r²SCAN+rVV10 gives SnGe<sub>3</sub>Te<sub>4</sub> (Pmn2<sub>1</sub>) a VB1–VB2 splitting of 0.00 eV. r2SCAN predicts that Zn<sub>2</sub>Ge<sub>2</sub>AsP<sub>3</sub> (C2) has a VB1–VB2 splitting of 0.01 eV.